Calculated properties

When intermetallic Sr5Sn2Bi (I4/mcm) is calculated with r2SCAN, the shear modulus is 22 GPa and the elastic modulus is 54 GPa.
When the scandium hafnium nitride ScHf5N5 (C2/m) is calculated with r2SCAN, the formation energy from the elements is -1.84 eV/atom.
We ran r2SCAN on the (10-11) surface of NbP (P-6m2) and found that its adsorption energy of intact CH4 (r²SCAN) is -0.19 eV.
When a (13-4)-oriented surface of mercury cadmium zinc sulfide Hg7CdZn8S16 (P1) is calculated with r2SCAN, the E_surf is 0.32 J/m2.
When HgCu2GeSe2S2 (C2) is calculated with r2SCAN, the V/N is 21.5 A^3/atom.
When intermetallic Mn2Co3Ga (Cmmm) is calculated with r2SCAN, the spin polarization of the current (negative for minority spin) is 71 %, the smallest unscreened plasma frequency for any polarisation direction is 2.67 eV, the largest plasma energy ħω_p along any direction is 4.02 eV, the bulk resistivity times mean free path, ρ0λ is 14.3 10⁻¹⁶ Ω m², the product of bulk resistivity and mean free path along the most favourable axis is 11.8 10⁻¹⁶ Ω m² and the product of bulk resistivity and mean free path along the least favourable axis is 24.1 10⁻¹⁶ Ω m².
When a (001)-oriented surface of titanium vanadium oxide Ti2VO5 (C2/c) is calculated with r2SCAN, the E_surf is 1.36 J/m2.
We ran DD-RSH-CAM with spin-orbit coupling on YS2H2Cl (P21/m) and found that its theoretical minimum direct energy gap less the fundamental gap with the dielectric-dependent range-separated hybrid DD-RSH-CAM is 0.00 eV.
When KBa2Bi3O9 (P-3m1) is calculated with r2SCAN, the volumetric mass density is 7.51 g cm⁻³, the energy above the lowest-energy combination of other phases is -2 meV per atom, the cohesive energy per atom is 4.26 eV/atom and the density of states at the Fermi energy is 0.09 per eV per atom.
When the terbium scandium sulfide TbScS3 (Pnma) is calculated with the study of doping limits (r2SCAN, against HSE06's band edges), the depth of the n-type pinning level below the bottom of the conduction band is 0.19 eV, the E_pin(p-type) − E_VBM is -0.23 eV and the lower of the n-type and p-type doping limits is -0.23 eV.
When the silver phosphide AgP (F-43m) is calculated with r2SCAN, the formation energy from the elements is 0.61 eV/atom.
When the cadmium zinc telluride CdZnTe2 (I-42d) is calculated with the study of doping limits (r2SCAN, against HSE06's band edges), the depth of the n-type pinning level below the bottom of the conduction band is -0.07 eV, the E_pin(p-type) − E_VBM is -0.41 eV and the lower of the n-type and p-type doping limits is -0.41 eV.